DFT results

formula  space group  case  theory  remark  result
ZrV2B2  I4/mmm  (100) surface, 6.8 Å film  PET-OMat-S (machine-learned potential)  -  surface energy γ 2.86 J m⁻²
hexagonal perovskite Ba5Nb4O15  -  point defect Mn_Nb (3-fold site), 1-in-4 replacement  DFT (PBEsol)  -  energy of substitution 5.09 eV
TaTiRu2  P4/mmm, #123  -  DFT (r2SCAN)  -  V/N 15.1 Å3/atom
Sr5Bi2O2  P4/mmm, #123  -  WC  -  calculated maximum gap around the Fermi energy 0.566 eV; calculated occupied-unoccupied gap 0.566 eV
MnRhNiGa  F-43m  (110) surface, 6.2 Å film  DFT (PBEsol)  -  net spin moment 1.09 μB per atom
YFeC  P42/mmc, #131  -  DFT (PBEsol)  -  DOS near E_F (about ±0.4 eV) 0.765 states/eV per atom; DOS spin polarization near E_F -32.92 %; highest spin magnetic moment among all atomic sites 1.218 Bohr magnetons
LaCoAs2  P4/nmm, #129  (1 0 0) surface plane, 11.7 Å thick  PBEsol+DMFT  -  calculated band gap E_g 0.00 eV
Au3Zn13  Amm2, #38  neutral point defect N_i, supercell of 32 atoms  hybrid DFT (HSE06)  -  DOS near E_F (about ±0.4 eV) 0.218 states/eV per atom
Ti3Pt2Zn  Pmma, #51  point defect Hf_Ti (next to 4 Pt, 4 Ti and 4 Zn), 1-in-12 replacement  hybrid DFT (HSE06)  -  DOS near E_F (about ±0.4 eV) 0.366 states/eV per atom; DOS spin polarization near E_F 16.76 %
TiGeO4  P21/c, #14  (0 0 1) surface plane, 4.9 Å thick  AM05  -  calculated band gap E_g 2.29 eV
Pb10S9Se  C2/m  neutral S vacancy (site 3 of 5), 40-atom cell  hybrid DFT (HSE06)  -  average outward displacement of the defect's nearest neighbors -0.059 Å; greatest distance moved by any host atom 0.244 Å
K2Li2ZrTe4  C2, #5  point defect Hf_Zr, 1-in-4 replacement  r2SCAN+rVV10  doubtful: it includes the strain energy of another functional's geometry  energy of substitution 0.18 eV
chromium monosilicide  P4/nmm, #129  neutral point defect C_i, supercell of 32 atoms  vdW-DF-cx  -  DOS near E_F (about ±0.4 eV) 0.473 states/eV per atom
W2SeTe3  P21/m, #11  2D slab, layer count 2  vdW-DF2  -  electron affinity (EA) 3.98 eV
MgCd3Zn2Te4S2  Cm, #8  -  hybrid DFT (HSE06)  -  V/N 29.3 Å3/atom
Ta3Cr  P4/mmm  -  hybrid DFT (HSE06)  -  C33 285.6 GPa; C44 31.48 GPa; Poisson's ratio ν_H in the Hill approximation 0.387; polycrystalline longitudinal elastic wave velocity v_l 4.338 km/s; polycrystalline shear wave velocity 1.864 km/s; elastic Debye temperature θ_D 246.4 K
CaGe2O5  Pbam, #55  point defect Se_O (site 4 of 4), 1-in-20 replacement  hybrid DFT (HSE06)  -  calculated maximum gap around the Fermi energy 2.628 eV; calculated occupied-unoccupied gap 2.628 eV
Ta3Nb4N7  Amm2, #38  -  HSE12s  -  DOS near E_F (about ±0.4 eV) 0.034 states/eV per atom
SrSiV2O8  P-3, #147  (10-10) surface plane, 9.2 Å thick  optB86b-vdW  -  E_vac − E_VBM 8.50 eV
MgHgTe2  Pmn21  -  WC  -  V/N 33.7 Å3/atom
trisilver arsenate  P-43n, #218  point defect Hg_Ag, 16.7% Hg doping  OFR2  -  DOS near E_F (about ±0.4 eV) 0.117 states/eV per atom
Y2SiSe  R-3m  (11-20) surface, 8.1 Å film  DFT-LDA  -  WF 3.57 eV
Y5Si3  P63/mcm, #193  point defect Cu_Si, 1-in-12 replacement  DFT (r2SCAN)  -  energy of substitution 2.20 eV
ScPb2BiO6  P21/c  (010) surface, 5.8 Å film  DFT (PBEsol)  -  electron affinity (EA) 3.90 eV